| crystal | symmetry | case | method | remark | a_iso(²⁷Al) [MHz] | ²⁷Al anisotropic hyperfine constant b (A∥ = a + 2b) [MHz] |
|---|---|---|---|---|---|---|
| wurtzite aluminium nitride | P6_3mc | Al-site Ca paired with N-site C, charge +1, spin 1/2, about Cs symmetry, nucleus: Al with 4 N at 1.86 to 1.94 Å, 1.94 Å from the atom with the most spin | r²SCAN on HSE06 geometries | this charge is never the stable one; the isotropic part lacks core polarization | -21.3 | 0.70 |